Simulation summary

At the PET-OMAD-S (machine-learned potential) level, Cd6ZnS7 in Cm (sheared by +2.25% between the [100] and [010] axes) shows a total energy per atom referenced to zero strain of 0.985 meV per atom and a tangential stress of 0.589 GPa. According to PET-OMAD-S (machine-learned potential), Ga5AlN6 in P3m1 ((0001) biaxial strain, ε = +0.8%) has a total energy per atom referenced to zero strain of 1.899 meV per atom and an average in-plane normal stress (+ tensile, − compressive) of 3.330 GPa. At the PET-MAD-S 1.6+D3(BJ) (machine-learned potential) level, In5AlP6 in Pm ((001) biaxial strain, ε = -1%) shows a total energy per atom referenced to zero strain of 2.225 meV per atom and an average in-plane normal stress (+ tensile, − compressive) of -1.482 GPa. At the DFT (LDA) level, La2GaAlO6 in C2/m (-1% biaxial strain in the (001) plane) shows a total energy per atom referenced to zero strain of 3.110 meV per atom and an average in-plane normal stress (+ tensile, − compressive) of -4.310 GPa. According to DFT-PBEsol, HfRhGe in P-62m (+1% biaxial strain in the (0001) plane) (remark: doubtful) has a total energy per atom referenced to zero strain of 1.838 meV per atom. According to PET-OMat-S (machine-learned potential), gallium(III) nitride ((11-20) biaxial strain, ε = +3.6%) has a total energy per atom referenced to zero strain of 33.78 meV per atom and an average in-plane normal stress (+ tensile, − compressive) of 12.10 GPa. At the DFT-PBEsol level, Sc4InN5 in I4/mmm (+1% uniaxial deformation along [110]) shows a total energy per atom referenced to zero strain of 1.084 meV per atom and a σ_uniaxial (tensile > 0) of 3.144 GPa. At the DFT-PBE level, β-tin(IV) nitride (+3% uniaxial deformation along [0001], cell otherwise fixed) shows a total energy per atom referenced to zero strain of 10.67 meV per atom and a σ_uniaxial (tensile > 0) of 6.634 GPa. According to PET-OMat-S (machine-learned potential), cubic aluminium fluoride (+3% uniaxial deformation along [001]) has a total energy per atom referenced to zero strain of 8.823 meV per atom and a σ_uniaxial (tensile > 0) of 7.573 GPa. At the MACE-MPA-0 (machine-learned potential) level, Co2Pt2PdNi in C2/m ((001) biaxial strain, ε = -1%) shows a total energy per atom referenced to zero strain of 2.978 meV per atom and an average in-plane normal stress (+ tensile, − compressive) of -3.630 GPa. According to DFT-r2SCAN, GeSiC2 in P3m1 ((0001) biaxial strain, ε = -1%) has a total energy per atom referenced to zero strain of 4.115 meV per atom and an average in-plane normal stress (+ tensile, − compressive) of -5.918 GPa. At the PET-OMat-S (machine-learned potential) level, InGaAlP3 in P3m1 ((0001) biaxial strain, ε = -2%) shows a total energy per atom referenced to zero strain of 9.031 meV per atom and an average in-plane normal stress (+ tensile, − compressive) of -3.294 GPa.